r²SCAN predicts that Br₃KSn (R3c) has an electronic permittivity by r2SCAN of 4.11.
PBEsol predicts that CeFe₄Pd₁₁ (C2/m) has a log10 of the Kondo temperature in K of 4.1, a share of the time for which Ce's 4f shell is empty, in the Kondo model of 49 % and a mean strength of the 4f shell's mixing over the 3 eV below the Fermi level of 378 meV.
r2SCAN+U predicts that Au₂CrF₆Li (Fm-3m) has a volume of 11.9 Å³/atom.
r²SCAN predicts that Co₂Cu₂Ni (R-3m) has a net moment of 0.00 μB/atom.
HSE06 gives K2PtCl6-type Cl₆HfRb₂ a calculated least direct gap of 5.41 eV.
r²SCAN gives GdSiZn (I-4m2) an energy of formation of -0.66 eV/atom.
r²SCAN predicts that Co₃P (I-4) has a largest atomic moment of 1.81 μB, a magnetisation of 1.03 T, a size of the spin polarisation at Fermi level of 51 % and a lead of parallel spins over the best other order of 49 meV per magnetic atom.
r²SCAN predicts that GdSi2 (Fd-3m) has an energy of formation of -0.31 eV/atom.
r²SCAN predicts that SrRh6Tl4 (P-6m2) has a net moment of 0.00 μB/atom.
r2SCAN+rVV10 gives IO2 (P21/c) a calculated least direct gap of 1.99 eV.
r²SCAN gives Fe₅Si₃ (Cmcm) a net moment of 0.00 μB/atom. As measured, Fe5Si3 (D8_8 (Mn5Si3 type), P63/mcm) has a saturation moment per atom of 0.606 μB (0 K).
r2SCAN+U gives MoO₆V₂ (P4₂/mnm) an energy of formation of -2.32 eV/atom.
r²SCAN predicts that Cl₅KLa₂ (I4/mcm) has an energy of formation of -2.37 eV/atom.
r²SCAN gives MnCoNiGe (F-43m) a volume of 12.1 Å³/atom.
r²SCAN gives CdGa₂O₄ spinel a net moment of 0.00 μB/atom.
PBEsol, harmonic gives CuNaS (P6₃/mmc) a lowest optical phonon at Γ (negative if imaginary) by PBEsol of 62 cm⁻¹, a highest phonon at Γ without the LO shift by PBEsol of 283 cm⁻¹, a lowest phonon among the waves that double the cell (negative if imaginary) by PBEsol of 41 cm⁻¹, a most imaginary phonon (negative, or 0 if there is none) by PBEsol of 0 cm⁻¹, a top of the phonon spectrum by PBEsol of 352 cm⁻¹ and a mean phonon frequency by PBEsol of 174 cm⁻¹.
HSE06 predicts that chalcopyrite BeGeN₂ has a net moment of 0.00 μB/atom.
a learned potential, which relaxed it where DFT didn't predicts that AgIrO3 (R-3c) has a volume, as a learned potential alone relaxes it of 11.09 Å³ per atom, a formation energy, as a learned potential alone relaxes it of -0.383 eV per atom and an energy above rivals, as a learned potential alone relaxes it of 175 meV per atom.
HSEsol predicts that Mg₂SSe (I-42d) has a calculated least direct gap of 3.89 eV, a density of 2.75 g/cm³ and an energy above competing phases of 51 meV/atom.
PBEsol, Reuss's bound at 300 K gives double perovskite Ba₂INaO₆ a Reuss bulk modulus at 300 K by PBEsol of 77.4 GPa.
r2SCAN+rVV10 predicts that LuO₅PSr (C2/c) has an energy of formation of -3.26 eV/atom.
r2SCAN+U+rVV10 gives LiMnCl4 (Fdd2) a net moment of 0.67 μB/atom.
PBE predicts that B₂Ge₅O₇Te₆ (C2) has a net moment of 0.00 μB/atom.
r²SCAN predicts that β′-AgZn (Pm-3m) has a bulk modulus of 109 GPa.